Within PET-OMAD-S+D3(BJ) (machine-learned potential), ordered Na0.5Li0.5GaTe2 (I-4, no. 82) is found to have a formation enthalpy of -0.48 eV atom⁻¹.

Cu2Ti3 (I4/mmm, no. 139) was studied in PBEsol, where its formation enthalpy equals -0.09 eV atom⁻¹.

Within HSE06, ordered Cd0.25Hg0.25Zn0.5Se (R3m, no. 160) is found to have a formation enthalpy of -0.68 eV atom⁻¹.

HgInSc2 (Fm-3m, no. 225) was studied in SevenNet-0 (machine-learned potential), where its formation enthalpy equals -0.47 eV atom⁻¹.

Zr2Ti2BiSb (I4mm) was studied in r2SCAN+SOC, where its formation enthalpy equals -0.53 eV atom⁻¹.

Within rMS-RPBEl, AlLiO8Se2 (C2/m, no. 12) (remark: doubtful: it relaxed to a cell whose proportions differ from the given one's by over 8%) is found to have a formation enthalpy of -1.19 eV atom⁻¹.

Within r2SCAN+rVV10, ordered Hg0.2Zn0.8S0.8Se0.2 (Imm2, no. 44) (remark: doubtful: it includes the strain energy of another functional's geometry) is found to have a formation enthalpy of -0.82 eV atom⁻¹.

Within HSE06, AgTlSiSe4 (I-4) is found to have a formation enthalpy of -0.38 eV atom⁻¹.

Within r2SCAN, Cd2AgGaTe4 (I-42m) is found to have a formation enthalpy of -0.45 eV atom⁻¹.

Within PBEsol, RuSiZr (Pnma, no. 62) is found to have a formation enthalpy of -0.96 eV atom⁻¹.

Within r2SCAN+SOC, BaSr2Ga3 (P-1) is found to have a formation enthalpy of -0.48 eV atom⁻¹.

As3Ga5In2N4 (Cm, no. 8) was studied in PBEsol, where its formation enthalpy equals -0.13 eV atom⁻¹.

KScSe2 (R3m, no. 160) was studied in RPA@r2SCAN, where its formation enthalpy equals -1.72 eV atom⁻¹.

Within r2SCAN, CaPb4S5 (I4/m, no. 87) is found to have a formation enthalpy of -1.04 eV atom⁻¹.

Within r2SCAN, Nb3Si5As (C2) is found to have a formation enthalpy of -0.49 eV atom⁻¹.

Al2BaC2 (P-3m1, no. 164) was studied in r2SCAN, where its formation enthalpy equals -0.13 eV atom⁻¹.

In2TiZn (P4/mmm, no. 123) was studied in RPA@r2SCAN, where its formation enthalpy equals -0.15 eV atom⁻¹.

Pd5Sn (C2, no. 5) was studied in r2SCAN+SOC (remark: doubtful: it includes the strain energy of another functional's geometry), where its formation enthalpy equals -0.34 eV atom⁻¹.

NaIrS2 (R3m) was studied in PET-MAD-S 1.6 (machine-learned potential), where its formation enthalpy equals -0.85 eV atom⁻¹.

VWTiRu (F-43m) was studied in r2SCAN, where its formation enthalpy equals -0.13 eV atom⁻¹.

Within MACE-MPA-0 (machine-learned potential), Mg6SSe2Te3 (Pm, no. 6) is found to have a formation enthalpy of -1.09 eV atom⁻¹.

Within r2SCAN+SOC, TaWCN (Pmm2) is found to have a formation enthalpy of -0.73 eV atom⁻¹.

C2CaCdN4 (R-3m, no. 166) ((1+1) SL) was studied in optB88-vdW (remark: doubtful: it includes the strain energy of another functional's geometry), where its formation enthalpy equals -0.60 eV atom⁻¹.

Mg3Zn3Te5Se (Cm) was studied in r2SCAN+rVV10, where its formation enthalpy equals -0.70 eV atom⁻¹.

CrV (Pm-3m, no. 221) was studied in mBEEF, where its formation enthalpy equals 0.05 eV atom⁻¹.

ordered Ga2.5In1.5N3As (P3m1, no. 156) was studied in r2SCAN-L (remark: doubtful: it includes the strain energy of another functional's geometry), where its formation enthalpy equals -0.18 eV atom⁻¹.

Within r2SCAN, ordered Hg0.4Cd0.6S0.4Te0.6 (Imm2, no. 44) is found to have a formation enthalpy of -0.46 eV atom⁻¹.

ordered Sr0.5Ca0.5PdO3 (Amm2, no. 38) was studied in r2SCAN, where its formation enthalpy equals -1.64 eV atom⁻¹.

Pt4Ag6LiAu (I4/mmm) was studied in PBEsol, where its formation enthalpy equals -0.06 eV atom⁻¹.

Within PET-OMAD-S (machine-learned potential), CaNP (P21/m, no. 11) is found to have a formation enthalpy of -0.97 eV atom⁻¹.

Within HSE06, Zr3PtCu2Al3 (P-62m) is found to have a formation enthalpy of -0.72 eV atom⁻¹.

HfSnGe2O8 (Imm2) was studied in r2SCAN, where its formation enthalpy equals -2.24 eV atom⁻¹.